We ran r2SCAN on r2SCAN+rVV10 geometries on a free-standing (010) slab of antipolar orthorhombic (Pbca) ZrO2 with 4 cation layers (indices based on a 10.1 × 5.3 × 5.1 Å unit cell, bare surfaces) (remark: not checked against measurements) and found that its surface energy γ (mean of both faces) is 1.7 J m⁻², its ΔE_tot w.r.t. the bulk P21/c phase is 712.5 meV per cation, its relative energy of the parent bulk polymorph, referenced to bulk monoclinic P21/c is 39.8 meV per cation and its absolute vacuum-level difference between the two surfaces is 0.00 eV.
We ran r2SCAN on r2SCAN+rVV10 geometries on a free-standing (011) film of 4 cation layers cut from polar orthorhombic (Pca21) HfO2 (polar axis c, with 1 × (F⁻ added on the positive face and O replaced by F on the negative face) per 37 Å² cell) (remark: not checked against measurements) and found that its surface energy γ (mean of both faces, relative to the crystal and free HF and H2O at 0 K) is 0.9 J m⁻², its excess energy over the bulk monoclinic (P21/c) polymorph and free HF and H2O molecules at 0 K is 596.9 meV per cation, its relative energy of the parent bulk polymorph, referenced to bulk monoclinic P21/c is 61.7 meV per cation, its reaction energy per pair of surface charges added to the bare film, consuming HF and releasing H2O (negative = favorable) is -4.387 eV and its vacuum level difference between the polar faces (positive minus negative) is 1.90 eV.
When a slab model of the orthorhombic Pca21 Hf0.5Zr0.5O2 (001) surface (free-standing, 8 cation layers) (polar c axis, layer-by-layer Hf/Zr ordering, OH⁻ and H⁺ adsorbed on the positive and negative faces respectively, each at 1 per 26 Å²) is calculated with LDA on r2SCAN+rVV10 geometries (remark: not checked against measurements), the surface energy γ (mean of both faces, relative to the crystal and free H2O at 0 K) is 1.3 J m⁻², the energy above the monoclinic bulk (space group P21/c), with H2O referenced to the free molecule at 0 K is 312.3 meV per cation and the relative energy of the parent bulk polymorph, referenced to bulk monoclinic P21/c is 43.9 meV per cation.